First-principles data

reaction TiBr4(g) + 7/4 N2H4(g) → TiN(s) + 3/4 N2(g) + 4 HBr(g) + NH3(g) | RPBE//rev-vdW-DF2 (remark: this method missed its lab check, putting depositions too far uphill) | electronic reaction energy: 0.21 eV | reaction free energy with each gas at 1 bar (200 °C): -2.18 eV | reaction free energy with each gas at 1 bar (300 °C): -2.56 eV | reaction free energy with each gas at 1 bar (400 °C): -2.94 eV
SrAg2 (space group Imma), r2SCAN structure, axes a < b < c | r2SCAN + SOC | ballistic conductance per area (across the (001) plane): 0.395 ×10¹⁵ S/m² | ballistic conductance per area (across the (100) plane): 0.427 ×10¹⁵ S/m² | ballistic conductance per area (across the (010) plane): 0.336 ×10¹⁵ S/m² | ballistic conductance per area (across the (110) plane): 0.433 ×10¹⁵ S/m² | ballistic conductance per area (across the (101) plane): 0.427 ×10¹⁵ S/m² | ballistic conductance per area (across the (011) plane): 0.370 ×10¹⁵ S/m²
Nb-doped 2H-WSe2 (P63/mmc, 12.5% of W sites substituted, 2.0×10²¹ cm⁻³), layered bulk, neutral dopants in a periodic supercell, undoped r2SCAN+rVV10 lattice parameters, without SOC | HSE06 on r2SCAN+rVV10 geometries (remark: not checked against measurements; the sampled k-points may miss some valleys) | Fermi level below the valence band edge (undoped host with as many holes in jellium): 0.478 eV
clean RuAl(110) surface, C atom (in C10H8Co; bonded to 2 C and Co, and to 2 Ru of the surface; one of 2 alike) of reacted CoCp2 (split into C10H8Co (on Ru) and 2 × H (on Ru)), coverage = 1.00/nm2 | PBEsol ΔSCF on r2SCAN+rVV10 geometries (remark: its lab check passed, but had no case like this; other products may be lower) | core-level C 1s binding energy (from the Fermi level, calibrated to one measured line): 284.61 eV
amorphous SiO2 with 4.1 OH/nm², (cyclopentadienyl)tris(dimethylamido)zirconium adsorbed, 1.45 nm² supercell, gas pressure 10 Pa | transition-state theory on ωB97M-V//r2SCAN+rVV10 (remark: not checked against measurements; one patch of a glass that a learned potential made; the slab has a lower form) | log10 of the equilibrium fractional coverage by the intact molecule, ignoring reactions (250 °C): -5.4
GeH4 adsorbed on Ru(0001), with a quarter layer of O in hcp hollows (2×2), coverage 0.99 per nm², reacted: split into GeH3 (on Ru) and H (on Ru), 1 Ge-H bond opened | rev-vdW-DF2 (remark: not checked against measurements) | reactive adsorption energy from the gas (negative if exothermic): -1.84 eV
Li single atom on defective free-standing 1H-WSe2 monolayer with one missing W atom | rev-vdW-DF2 on r2SCAN+rVV10 geometries (remark: not checked against measurements; a trap on the path costs more to leave; from below, a trap on the path costs more to leave; leaving the opening costs more) | barrier to pass through the sheet from where it lands (from above): 0.04 eV | barrier to pass through the sheet from where it lands (from below): 0.04 eV
a-SiO2 with OH:Si = 1:6 (Si36O75H6 cell), one Kr atom | transition-state theory on rev-vdW-DF2 on r2SCAN+rVV10 geometries (remark: not checked against measurements; the glass is a bond-switching model; uncertain by an order of magnitude or more; a real film may be far more permeable) | log10 of the permeability in mol/(m s Pa) (dilute gas, 200 °C, median over 5 cells): -29.5 | log10 of the permeability in mol/(m s Pa) (dilute gas, 400 °C, median over 5 cells): -25.0